According to DFT-PBE, rocksalt zirconium nitride (space group No. 225) (-0.75% biaxial strain in the (001) plane) has a calculated density of 7.294 g/cm^3, an average nearest-neighbor distance of 2.280 angstrom, a d_min(Zr–first shell) of 2.280 angstrom, a d_max from Zr to its first coordination shell of 2.305 angstrom and an out-of-plane strain ε⊥ for the (001) orientation of 0.328 %. As measured, unstrained ZrN (fcc, Fm-3m) has a density of 7.09 g/cm³.
According to DFT-r2SCAN, V4C2AsCl (space group P-6m2) has a calculated density of 5.809 g/cm^3, an average nearest-neighbor distance of 2.183 angstrom, an a of 3.116 angstrom, a unit-cell parameter c of 11.49 angstrom and a mean distance between the vanadium site and the 3 closest atoms of 2.056 angstrom.
At the DFT-PBE level, GaAlBi2 (space group P3m1) shows a compression modulus of 37 GPa.
At the DFT-PBEsol level, Au2Pb (space group No. 227) (-1.6% biaxial strain in the (001) plane) shows a lowest zone-centre optic mode frequency (negative when imaginary) of -30.45 cm⁻¹.